Simulation summary

r2SCAN on r2SCAN+rVV10 geometries predicts that adsorbed atomic Br on bare Mo(110) (coverage 0.89 per nm²) has a post-adsorption work function φ of 4.51 eV.